Q: What does r²SCAN give for ScCoB2 (Pnma)?
A: The ΔEf is -0.66 eV per atom.

Q: What does r²SCAN give for a (01-18)-oriented Ti2TaMo2 surface (R-3m)?
A: The work function φ is 4.21 eV.

Q: What does r²SCAN give for a (010)-oriented Y4CuTe3 surface (Cmcm)?
A: The surface formation energy is 0.22 J/m^2.

Task: estimate the r²SCAN result for a (100)-oriented Sc3Se3S surface (I4_132) (remark: on (100), N next to Sc, H to Se).
Answer: energy barrier for NH3 dissociation from the molecularly adsorbed state (r²SCAN) 1.66 eV, dissociative adsorption barrier of gas-phase NH3 (r2SCAN) 0.55 eV, EFS(NH3 dissociation, adjacent fragments, r²SCAN) 0.38 eV and ETS(NH3 dissociation, r²SCAN) 0.552 eV

Task: estimate the r2SCANh result for SrZrN2 (R-3m).
Answer: cell volume per atom 14.5 A^3/atom

Q: What does r²SCAN give for NiNb4Se8 (P6_3/mmc)?
A: The modulus of rigidity (G) is 49 GPa and the modulus of elasticity is 118 GPa.

Task: estimate the r2SCAN+rVV10 result for Pb27TiSn8Te36 (Pmm2).
Answer: largest atom-resolved magnetic moment 1.66 μB, magnetization 0.01 T and E(lowest non-FM order) − E(FM) 5 meV per magnetic atom

Q: What does r²SCAN give for NdBi2TiNbO9 (P21)?
A: The hole polaron level depth (ε_pol − E_VBM) is 1.23 eV and the energy gain upon hole self-trapping is 0.474 eV.

Task: estimate the r²SCAN result for Fe3Ni6Ga (P2_1/m).
Answer: largest atom-resolved magnetic moment 3.09 μB, magnetization 1.27 T, abs((N_↑ − N_↓)/(N_↑ + N_↓)) at EF 48 % and E(lowest non-FM order) − E(FM) 15 meV per magnetic atom

Task: estimate the r²SCAN result for Ta3W13 (Amm2).
Answer: ρ_calc 18.78 g/cm3, energy above the convex hull of competing phases 11 meV atom⁻¹, cohesive energy of the solid 8.04 eV per atom and density of states at the Fermi level 0.34 per eV per atom

Q: What does r²SCAN give for a (21-31)-oriented Zr2TaB6 surface (P6/mmm)?
A: The work function φ is 3.90 eV.

Task: estimate the r²SCAN result for a (0001)-oriented ZrFe6Ge6 surface (P6/mmm).
Answer: surface formation energy 1.37 J/m^2

Task: estimate the r²SCAN result for RuZn3 (I4/mmm).
Answer: magnetic moment 0.00 Bohr magnetons per atom

Q: What does r2SCAN+rVV10 give for RhGa15Bi8P8 (C2)?
A: The modulus of rigidity (G) is 35 GPa and the modulus of elasticity is 88 GPa.

Q: What does r²SCAN give for a (20-25)-oriented Dy2Rh3Si surface (R-3m)?
A: The surface formation energy is 1.67 J/m^2.

Q: What does r²SCAN give for a (211)-oriented Zn15Be16SnTe32 surface (I-4m2)?
A: The surface formation energy is 0.47 J/m^2.

Q: What does r2SCANh give for Ca23PdSn4O32 (Cmmm) (remark: the magnetic order is undecided)?
A: The largest atom-resolved magnetic moment is 1.32 μB and the magnetization is 0.03 T.

Task: estimate the r2SCAN+rVV10 result for CdGaSbS (Pca2_1).
Answer: K0 56 GPa

Task: estimate the NEVPT2 result for CdBeTe2 (Pna21).
Answer: position of the ⁴A_2(⁴F) → ⁴T_1(⁴F) band of Co²⁺ 0.646 eV and d–d excitation energy to the ⁴T_1(P) state of Co(II) 2.25 eV

Task: estimate the r²SCAN result for a (201)-oriented SrRhPb surface (Pnma).
Answer: surface formation energy 0.78 J/m^2

Task: estimate the r2SCAN+rVV10, for its lowest face result for rock-salt baria (Fm-3m).
Answer: E_surf 0.53 J/m^2 and surface ionization energy 3.23 eV

Q: What does r²SCAN give for Ru3Os2ZnSi4 (P4/mmm)?
A: The ΔEf is -0.43 eV per atom.

Task: estimate the RPBE result for a (110)-oriented In5Bi2Te surface (I4/mcm) (remark: relaxed again to a c axis 10% longer than its try's).
Answer: DFT-RPBE CO adsorption energy -0.03 eV, DFT-RPBE COOH adsorption energy 0.06 eV and E_ads(CO) − E_ads(COOH) (RPBE) -0.09 eV

Q: What does r²SCAN give for a (001)-oriented Mn2FeSn surface (Imm2)?
A: The surface formation energy is 1.51 J/m^2.

Q: What does r²SCAN give for MgNi2Sb (P6_3/mmc)?
A: The ΔEf is -0.25 eV per atom.

Q: What does r²SCAN give for Ho3Ga5O12 (Ia-3d)?
A: The ρ_calc is 7.51 g/cm3 and the energy above the convex hull of competing phases is -45 meV atom⁻¹.

Q: What does r²SCAN give for interstitial N in Sr3Mg4Si4 (Immm)?
A: The N binding energy (one added atom) is 0.92 eV, the volume occupied by a single inserted N atom is 7.9 Å³ and the total magnetic moment of the cell with one extra N atom relative to the pristine cell is 0.74 μB.

Q: What does r²SCAN give for AlTi2O5 (Cmcm)?
A: The cell volume per atom is 10.8 A^3/atom.

Q: What does r2SCAN+rVV10 give for LuMgCuAs2 (P3m1)?
A: The modulus of rigidity (G) is 47 GPa and the modulus of elasticity is 117 GPa.

Q: What does r2SCAN+rVV10 give for Sc2RuAg (Fm-3m)?
A: The ΔEf is -0.44 eV per atom.

Q: What does r²SCAN give for a (10-14)-oriented LuZrN2 surface (R-3m)?
A: The surface formation energy is 1.46 J/m^2.

Task: estimate the r²SCAN result for a (010)-oriented La12Y11AlO24(O2)12 surface (Cm) (remark: perhaps lowered by a distortion).
Answer: surface formation energy 1.07 J/m^2